Calculated properties

r2SCAN+U predicts that NaTi2MoO6 (space group Cm) has a ρ of 3.78 g/cm3 and a decomposition energy ΔEd (compound minus competing phases) of 82 meV atom⁻¹.
r2SCAN+U+rVV10 predicts that hexagonal TlCoCl3 (thallium cobalt trichloride) (space group P63/mmc, #194) has a largest atomic magnetic moment of 2.65 Bohr magnetons, a magnetisation μ0M of 0.00 T and a magnetic energy difference ΔE = E_other − EFM (lowest-energy other order) of -13 meV per magnetic atom.
HSE06 with spin-orbit coupling predicts that CuNbO3 (space group C2/m) has a difference between the minimum direct gap and the fundamental gap (HSE06+SOC) of 0.05 eV.
PET-MAD, harmonic, on a structure that the potential relaxed and DFT didn't predicts that hexagonal ZnAuNb (space group P63/mmc, #194) has a wavenumber of the lowest-lying q = 0 optical phonon computed with an ML potential (negative for an unstable mode) of 69 cm-1, a highest zone-centre mode wavenumber from an ML force field neglecting LO/TO splitting of 205 cm-1, a lowest vibrational wavenumber among modes that double the unit cell (machine-learned force field, negative when imaginary) of 57 cm-1, a most negative phonon frequency (MLIP, 0 if no imaginary modes) of 0 cm-1, a highest phonon wavenumber calculated with a machine-learning force field of 225 cm-1 and an average phonon frequency from a machine-learning interatomic potential of 133 cm-1.
r2SCAN+U predicts that trigonal Fe2NaF6 (space group P-31c, #163) has a cell volume per atom of 13 Å^3/atom.
r2SCAN+rVV10 gives Cs2SrTa2O7 (space group I4/mmm) a bulk modulus B of 86 GPa.
r2SCAN meta-GGA predicts that hexagonal Cs2AlF5 (dicesium pentafluoroaluminate) (space group P-6m2, #187) has an E_f of -3.5 eV atom⁻¹.
r2SCAN meta-GGA predicts that Li4SmTl5 (space group P4/m) (remark: 4f moments left out) has a net magnetization of 0.0 μB per atom.
r2SCAN+U predicts that triclinic Fe9Li7O16 (space group P-1, #2) has a splitting between majority- and minority-spin CBMs of 2.86 eV.
r2SCAN meta-GGA predicts that BaCaSi (space group Pnma) has a calculated electronic band gap of 0.4 eV.
r2SCAN+U predicts that calcite-type chromium orthoborate has a ρ of 4.24 g/cm3 and a decomposition energy ΔEd (compound minus competing phases) of -47 meV atom⁻¹.
r2SCAN+U gives orthorhombic NaVO3 (sodium vanadium trioxide) (space group Cmcm, #63) a net magnetization of 0.0 μB per atom.
r2SCAN+rVV10 gives orthorhombic CuRa4O5 (space group Cmcm, #63) a net magnetization of 0.0 μB per atom.
optB86b-vdW gives triclinic P2H2I3Cl (space group P1, #1) an E_f of -0.2 eV atom⁻¹.
HSE06 hybrid DFT predicts that hexagonal CdBaOS (space group P63mc, #186) has a calculated lowest direct bandgap of 3.08 eV.
HSE06 hybrid DFT gives rhombohedral NbBa2TlO6 (space group R-3, #148) an εs of 44.